First-principles data

Calculations on a surface Zr atom (bonded to 4 O, and to Cl of the adsorbate; 0.9 Å below the adsorbate-free surface's top heavy atom) beside reacted SiMe3Cl (split into C3H9Si (on O) and Cl (on Zr)) on clean (001)-oriented monoclinic ZrO2 surface (adsorption density 0.93 nm⁻²) with r²SCAN ΔSCF on r²SCAN+rVV10 geometries (remark: its lab check passed, but had no case like this; the surface is metastable, as it has a lower form; other products may be lower; less sure for a transition metal in a compound) yield an EB(Zr 3d5/2) − EB(substrate Zr 3d5/2) of -0.04 eV, a Zr 3d5/2 initial-state shift vs. the substrate line of -0.21 eV and a final-state (screening) contribution to the Zr 3d5/2 binding energy shift from the substrate line of 0.17 eV.